Computed values

According to r2SCAN, quasi-harmonic to first order, chalcopyrite CuAlS2 has a r²SCAN orientation-averaged coefficient of linear thermal expansion at 300 K of 8.3 ppm/K, a mean linear CTE (300–1000 K, r2SCAN) of 9.4 ppm/K, a r2SCAN-calculated mean Grüneisen constant at 300 K of 1.10, a r2SCAN thermal pressure coefficient at 300 K of 2.14 MPa/K, a r2SCAN a-axis CTE at 300 K of 10.1 ppm/K and a linear thermal expansion coefficient along the b axis at 300 K (r2SCAN) of 10.1 ppm/K. According to r2SCAN meta-GGA, the (0001) surface plane of Mn6O6TeF6 (R-3, No. 148) has a surface energy per unit area of 0.54 J/m². At the r2SCAN+rVV10 level, Nb3P4 (C2) shows a heat of formation of -0.62 eV/atom. At the r2SCAN+rVV10 level, CuWF8 (P63/mmc, No. 194) shows a calculated smallest valence-to-conduction band separation at the same k-point of 0.98 eV.